compound & space group & system & theory & remark & result \\
\hline
monoclinic ZrO$_2$(-111), hydroxylated (4.5 bridging OH per nm²) & - & reaction O-H* + HfCp2Cl2 → O-Hf(C5H5)Cl2* + CpH (HfCp2Cl2 = dichlorobis(cyclopentadienyl)hafnium), 1.33 nm² supercell, gas pressure 10 Pa & transition-state theory on HSE06-D3(BJ)//r2SCAN+rVV10 & r2SCAN+rVV10 missed its lab check on sticking probabilities; a higher saddle may lie on the way; a lower path may exist; includes a rearrangement of the surface; other bonds change too; with estimated vibrations & log10 of the net rate per site in s⁻¹, ignoring competing reactions (150 °C) -0.8; log10 of the net rate per site in s⁻¹, ignoring competing reactions (250 °C) 1.7; log10 of the net rate per site in s⁻¹, ignoring competing reactions (350 °C) 3.3; log10 of the net rate per site in s⁻¹, ignoring competing reactions (450 °C) 3.4 \\
gaseous MoCp(CO)⁺ & - & triplet, cation of: carbonyl(cyclopentadienyl)molybdenum & B2GP-PLYP-D3(BJ)//ωB97X-D3(BJ) & the singlet is spin-contaminated, so the true gap is probably about twice this & electronic energy of the singlet relative to the triplet 0.24 eV \\
H interstitial near the amorphous HfO$_2$/amorphous SiO$_2$ interface & - & amorphous SiO$_2$ layer, 2.3 Å away from interface 2, bonded to 1 oxygen when the charge is +1 and to 1 silicon when it is -1, Fermi level at the top of the valence band of amorphous HfO$_2$, with respect to H$_2$ molecules & r²SCAN & one site in one model; not converged with the cell's size; not checked against measurements & formation energy (charge -1) 3.08 eV \\
amorphous InGaZnO_x (In/Ga/Zn molar ratio 3/1/1) & - & In atom (bonded to 5 O at 2.08 to 2.23 Å), quenched, defect-free, sample ID 4 & r2SCAN with semicore states & such values missed their lab check, which had only other elements; a learned potential made the glass & quadrupole coupling C_Q of ¹¹⁵In 250 MHz \\
wurtzite-structure GaN containing 8.33 at.% magnesium and 8.33 at.% zirconium relative to total cations & - & film orientation (0001), +2% biaxial strain, Ga$_{40}$Mg$_4$Zr$_4$N$_{48}$ simulation cell, one quasi-random structure & r²SCAN & not checked against measurements & longitudinal sound speed along c at open circuit 7.36 km/s \\
O at the coincidence interface of Ir(111) with TiN(001) & - & one solute atom per 1.02 nm², matched at 16:11 surface cells, rotated by 4.3°, TiN strained by 3.6% and 0.3% & r²SCAN & this method missed its lab check; an idealized interface, with no sites tried inside the TiN & Rice-Wang change in the work of separation per solute atom (negative if embrittling) (solute on the Ir fracture surface) -1.17 eV; change in the work of separation per area (solute on the Ir fracture surface) -0.18 J/m² \\
cubic BAs & F-43m & P on B's site, charge +2, no free-carrier scattering, 1e20 defects/cm³ & HSE06 (partly with r2SCAN force constants) + T-matrix and Boltzmann transport & the same calculation in r2SCAN missed its lab check on dopants that give free carriers; from a small supercell, whose images affect the defect strongly & mean phonon-defect scattering rate (1.5 THz) 0.059 ns⁻¹; mean phonon-defect scattering rate (2 THz) 0.22 ns⁻¹; mean phonon-defect scattering rate (3 THz) 1.9 ns⁻¹; mean phonon-defect scattering rate (4 THz) 24 ns⁻¹; mean phonon-defect scattering rate (6 THz) 40 ns⁻¹; mean phonon-defect scattering rate (8 THz) 14 ns⁻¹ \\
gas-phase formation of Mo(HCOO)Cl$_3$ and HCl from MoCl$_4$ and HCOOH by protonolysis & - & - & r2SCAN-D4//ωB97X-D3(BJ) & the same calculation in ωB97M-V missed its lab check on transition metals' reaction enthalpies & reaction enthalpy at 298 K 12.1 kJ/mol \\
Cu2O(100) with 5.6 bridging OH per nm² (a model of copper's native oxide) & - & reaction C5H7O2* + H2O → Hacac + OH* at a full inhibitor layer of acetylacetone (enol) (bound by Hacac + OH* → C5H7O2* + H2O; 2.8 per nm²), 1.43 nm² cell & HSE06-D3(BJ)//r2SCAN+rVV10 & r2SCAN+rVV10 missed its lab check on layers' densities and losses; a higher saddle may lie on the way; the saddle covers only part of the step; the top comes before the co-reactant splits & activation barrier (from the adsorbed state) 1.16 eV; transition-state energy (relative to the separated reactants) 0.69 eV \\
indium gallium zinc oxide (ZnInGaO$_4$) & R3m & Zr$_{\mathrm{Ga}}$ center & r²SCAN & - & Bader charge of the Zr atom (defect charge +1) 2.61 e \\
NH* dissociation to H* and N* on the Ni(111) surface & - & - & harmonic transition-state theory on RPBE//rev-vdW-DF2 & - & log10 of the forward rate constant in s⁻¹ (200 °C) 0.5; log10 of the forward rate constant in s⁻¹ (300 °C) 2.8; log10 of the forward rate constant in s⁻¹ (400 °C) 4.4; log10 of the backward rate constant in s⁻¹ (300 °C, per site at unit coverages) 5.1 \\
amorphous InGaZnO_x (In/Ga/Zn molar ratio 3/2/1) & - & O atom (bonded to 2 In and 1 Zn; 3.83 Å from the defect) at interstitial H (charge +1; as a hydroxyl; nearest metals Ga at 2.4 Å, Zn at 2.5 Å, Ga at 3.1 Å, In at 3.2 Å and Zn at 3.7 Å) & r²SCAN & not checked against measurements; a learned potential made the glass; without the cell's charged background, about 0.2 eV higher per unit of positive charge; with the core hole its sign may differ & initial-state O 1s binding-energy shift (relative to its element's mean in the defect-free film) 0.17 eV; initial-state O 1s binding-energy shift (relative to the same atom without the defect) 0.00 eV \\
dissociative electron ionisation of an isolated SbHBr molecule giving neutral SbH, Br⁺ and 2 outgoing electrons & - & - & PBE0-D3(BJ)//ωB97X-D3(BJ) & not checked against measurements & thermochemical threshold energy at 0 K 14.44 eV \\
wurtzite AlN with Sc on 45.8% of the cation sites & - & stress-free, one quasi-random Al26Sc22N48 cell & r2SCAN+rVV10 & - & static permittivity perpendicular to c (at fixed strain) 9.98; static permittivity along c (at fixed strain) 15.56 \\
O on an outer site of N in free-standing monolayer WSi2N4 & - & - & HSE06 & not checked against measurements & formation energy when neutral (from O2 gas and N2 gas) 0.77 eV \\
clean Ru(0001) & - & reaction [C3H7O]* + HfCp(NMe2)3 → NMe2* + [C3H7O]Hf(C5H5)(NMe2)2 (HfCp(NMe2)3 = (cyclopentadienyl)tris(dimethylamido)hafnium) at a full inhibitor layer of isopropanol (bound by iPrOH → C3H7O* + ½ H2; 3.8 per nm²), 1.57 nm² supercell, gas pressure 10 Pa & transition-state theory on r2SCAN+rVV10 & not checked against measurements; an unconfirmed saddle; the separated products may be too high; with estimated vibrations & log10 of the net rate per site in s⁻¹, ignoring competing reactions (150 °C) -19.5; log10 of the net rate per site in s⁻¹, ignoring competing reactions (250 °C) -17.1; log10 of the net rate per site in s⁻¹, ignoring competing reactions (350 °C) -15.5 \\
Pd$_3$Ga$_7$ & Im-3m & at the r2SCAN equilibrium geometry & PBEsol & - & ballistic conductance per area (across the (001) plane) 0.453 ×10¹⁵ S/m²; ballistic conductance per area (across the (110) plane) 0.419 ×10¹⁵ S/m²; ballistic conductance per area (across the (111) plane) 0.430 ×10¹⁵ S/m² \\
amorphous InGaZnO_x (In/Ga/Zn molar ratio 1/1/4) & - & O atom (bonded to 1 Ga and 2 Zn at 1.82 to 1.89 Å), quenched, defect-free, sample ID 4 & r²SCAN & such values missed their lab check; a learned potential made the glass & quadrupole coupling C_Q of ¹⁷O 4.36 MHz; field-gradient asymmetry η 0.26 \\
IrSi & Pnma & N trapped at a vacancy of Si & PBEsol on rescaled r2SCAN geometries & not checked against measurements & log10 of the vacancies per host atom needed to trap half of the N (100 °C) -16.2; log10 of the vacancies per host atom needed to trap half of the N (400 °C) -9.3; log10 of the vacancies per host atom needed to trap half of the N (800 °C) -6.1 \\
fluorinated bixbyite In$_2$O$_3$(111) (3.4 bridging F/nm²) after adsorption of 1.1 HF/nm² & - & reaction HF(g) → HF(surface, split or whole), 1.78 nm^2 surface supercell & HSE06//r2SCAN+rVV10 & not checked against measurements; a rebuilt layer, which a real surface needn't reach & mean reaction energy (from zero up to this coverage) -1.00 eV; mean reaction energy (from 0.6 per nm² up to this coverage) -1.00 eV \\
HfZrO4 & Pc & Pd migration by the interstitial mechanism, an ordered alloy, path: the lowest for long-range travel along one line, charge 0 & PBEsol & a rival form or path lies close; not checked against measurements & migration volume (positive if pressure raises the barrier) 3.6 Å³; slope of the migration barrier with tensile biaxial strain in the (001) plane -149 meV/%; slope of the migration barrier with tensile strain under uniaxial stress along [100] -68 meV/% \\
polar orthorhombic (Pca21) Hf0.5Zr0.5O2 with Mg on 3.12% of the cation sites and compensating vacancies on 1.56% of the O sites & - & clamped to the polar phase's (111) plane at 0% biaxial strain, in its own lowest orientation, one quasi-random Zr16Hf15MgO63 cell & PBEsol & not checked against measurements & energy relative to the polar Pca21 film 0.0 meV per formula unit \\
amorphous InGaZnO_x (In/Ga/Zn molar ratio 3/1/2) & - & Zn atom (bonded to 4 O; 3.89 Å from the defect) at an O vacancy holding one H (charge +1; as H on metal; the missing O was bonded to 2 In and 2 Zn; nearest metals Zn at 1.8 Å, In at 2.1 Å, In at 2.5 Å, Zn at 2.6 Å and In at 3.1 Å) & r²SCAN & such values missed their lab check; a learned potential made the glass & quadrupole coupling C_Q of ⁶⁷Zn -14.8 MHz; field-gradient asymmetry η 0.86 \\
a 4-layer stack of H-MoTe2 in AbA BcB CaC AbA stacking & - & sites lettered from the bottom, anions in capitals, doped by two symmetric gates, carriers at 300 K, atoms held fixed & rev-vdW-DF2 with spin-orbit coupling & not checked against measurements & share of the carriers on layer 3 from the bottom with 1×10¹³ holes per cm² 0.23; share of the carriers on layer 4 from the bottom with 1×10¹³ holes per cm² 0.60; share of the carriers on layer 1 from the bottom with 0.3×10¹³ holes per cm² 0.01; share of the carriers on layer 2 from the bottom with 0.3×10¹³ holes per cm² 0.05; share of the carriers on layer 3 from the bottom with 0.3×10¹³ holes per cm² 0.20; share of the carriers on layer 4 from the bottom with 0.3×10¹³ holes per cm² 0.74 \\
polar orthorhombic (Pca21) HfO2 with Al on 12.5% of the cation sites and compensating vacancies on 3.12% of the O sites, with the dopants filling adjacent cation planes in turn, normal to the polar phase's b axis & - & stress-free, Hf28Al4O62 cell, single domain, axis 1 the long one and 3 along the polarization as counted from fluorite & PBEsol & not checked against measurements & piezoelectric constant e33 -1.43 C/m²; piezoelectric constant e31 -1.33 C/m²; piezoelectric constant e32 -1.24 C/m²; piezoelectric constant e15 -0.33 C/m²; piezoelectric constant e24 0.50 C/m² \\
bare GaAs(110) & - & etch step (*AsF)(*F)GaF2 → the surface without it + GaF3(g) (GaF3 leaving; once the site has reacted with 3 F2), 1.35 nm² cell & RPBE//r2SCAN+rVV10 & not checked against measurements; the products lie above the transition state; the saddle covers only part of the step & activation barrier 0.36 eV; overall barrier (largest rise from any state to a later one, desorption included) 0.57 eV \\
sulfur–scandium neutral-atom pair in isolation & - & lowest electronic state found, relative to the separated-atom limit & scalar-relativistic ωB97M-V & not checked against measurements & interaction energy (1.6 Å apart) 1.967 eV; interaction energy (1.8 Å apart) -2.702 eV; interaction energy (2 Å apart) -4.399 eV \\
the gas-phase dissociative electron attachment e⁻ + BCl2(NSi2H6) → BCl2 + NSi2H6⁻ & - & - & B2GP-PLYP-D3(BJ)//ωB97X-D3(BJ) & not checked against measurements & thermochemical threshold energy at 0 K 2.91 eV \\
bond-breaking step that turns adsorbed C$_2$H$_5$ into adsorbed CH$_3$CH plus hydrogen adatom on Ni/Si-terminated NiSi(111) & - & - & harmonic transition-state theory on RPBE//rev-vdW-DF2 & the barrier may be too low, as DFT didn't follow the whole path & log10 of the forward rate constant in s⁻¹ (200 °C) -1.2; log10 of the forward rate constant in s⁻¹ (300 °C) 1.2; log10 of the forward rate constant in s⁻¹ (400 °C) 3.0; log10 of the backward rate constant in s⁻¹ (300 °C, per site at unit coverages) 3.3 \\
gas-phase dissociation AlMe(acac)⁻ → AlMe + acac⁻ & - & acac: acetylacetonato & ωB97M-V//ωB97X-D3(BJ) & not checked against measurements; a ground state's spin is unsure & dissociation energy at 0 K 1.90 eV \\
cleavage of the Si–H bond in SiH$_2$(SiH$_3$)-H (Si cluster model) by aqueous OH⁻ & - & 3 additional explicit water molecules, 1 M etchant, associative pathway, not the lowest path found & ωB97M-V/C-PCM//B3LYP-D4 & this method missed its lab check & Gibbs energy barrier at 25 °C (largest rise from the reactants or any minimum reached first) 76.2 kJ/mol \\
Co(iPr-amd)2 adsorbed on Co/Si-terminated CoSi2(110) & - & iPr-amd: N,N'-diisopropylacetamidinate & rev-vdW-DF2 & this method missed its lab check on binding energies & harmonic free energy of adsorption at 10 Pa (200 °C) -0.91 eV; harmonic free energy of adsorption at 10 Pa (300 °C) -0.52 eV; harmonic free energy of adsorption at 10 Pa (400 °C) -0.15 eV \\